First-principles data

- intermetallic Y3CuZnAg (#139): GGA-PBEsol (remark: doubtful: the k-mesh, or the interpolation on it, may be too coarse) excess enthalpy over a mechanical mixture of P4/mmm Y3CuZn2 and P4/mmm Y3CuAg2 5.554 meV atom⁻¹